* Mo6PtAl (space group No. 115): r2SCAN+D3(BJ)-ATM mean density of states in a window of roughly ±0.4 eV centred on E_F 0.719 states/eV per atom
* Si5C (space group No. 10), Sb substitutional on Si (Sb_Si) (site 3 of 5), site fraction 1/20: hybrid DFT (HSE06) mean density of states in a window of roughly ±0.4 eV centred on E_F 0.073 states/eV per atom
* ordered NiZr0.25Ti0.75 (space group No. 139): DFT (PBEsol) mean density of states in a window of roughly ±0.4 eV centred on E_F 1.197 states/eV per atom, spin polarization around the Fermi energy -0.51 %, largest atomic spin magnetic moment 0.272 μB
* Sc5PtPd2 (space group Fmmm): TM mean density of states in a window of roughly ±0.4 eV centred on E_F 1.123 states/eV per atom